MgScS2I [#119], -0.75% biaxial strain in the (001) plane | BLYP | atomic volume 28.2 Å³/atom